We ran r2SCAN meta-GGA on a Ta2TiSiC4(11-20) slab (P3m1, #156) (8.2 Å film) and found that its specific surface energy is 2.07 J/m2.
We ran HSE06 hybrid DFT on the neutral aluminum vacancy in Cu4Al3 (R-3, #148) (28-atom cell) and found that its DOS within ~0.4 eV of E_F is 0.164 states/eV per atom.
We ran r2SCAN meta-GGA on an In5NP3As(010) slab (Cm, #8) (4.0 Å film) and found that its E_vac − E_VBM is 5.64 eV.
When Ta4Nb4Cr12Co3Ni (C2/m, #12) is calculated with DFT (PBEsol), the formation enthalpy is -0.10 eV per atom.
When WPtCu (P4/nmm, #129) is calculated with DFT (PBEsol), the DOS within ~0.2 eV of E_F is 0.418 states/eV per atom, the shear modulus (VRH average) is 105.6 GPa, the E_VRH is 277.5 GPa, the single-crystal elastic constant C11 is 476.4 GPa, the single-crystal elastic constant C12 is 138.4 GPa and the single-crystal elastic constant C13 is 180.6 GPa.
When the (11-20) surface of B3P2As (P3m1) (9.8 Å film) is calculated with SCAN+rVV10 (remark: doubtful: it includes the strain energy of another functional's geometry), the specific surface energy is 2.04 J/m2.
When neutral antisite arsenic on the antimony sublattice in La6Sb2AsTe3 (P-1, #2) (36-atom cell, from the pure elements) is calculated with DFT (PBEsol), the ΔE_f is -0.62 eV.
When a HgZnSeTe(11-20) slab (P3m1, #156) (10.7 Å film) is calculated with r2SCAN meta-GGA, the EA is 4.27 eV.